Simulation summary

We ran LAK ΔSCF on r2SCAN geometries on a Ga atom (with a share of the trapped electrons; neighbours O at 1.86, 1.89 and 1.96 Å; nearest metal In at 2.74 Å; 2.82 Å from the defect) at interstitial H (charge -1; as a hydroxyl; nearest metals Ga at 2.5 Å, Ga at 2.7 Å, In at 2.7 Å, Zn at 2.7 Å and Ga at 2.8 Å) in amorphous InGaZnO₄ (a-InGaZnO₄) (remark: not checked against measurements; a learned potential made the glass; it may ionize in a larger cell; metals trap two of the electrons, and in HSE06 such forms are almost never as stable as charge +1; includes a lasting rearrangement of the glass; without the cell's charged background, about 0.2 eV higher per unit of positive charge) and found that its core-level Ga 2p binding-energy shift (relative to its element's mean in the defect-free film) is -0.75 eV. We ran PBEsol ΔSCF on r2SCAN geometries on the Ga self-interstitial in monoclinic Ga₂O₃ (charge +1, atom: Ga with 4 O at 1.95 to 2.04 Å and 1 Ga at 2.26 Å, part of the defect) (remark: such values missed their lab check, which had only other elements) and found that its core-level Ga 2p binding-energy shift (relative to the mean over Ga's sites in the perfect crystal) is -0.19 eV.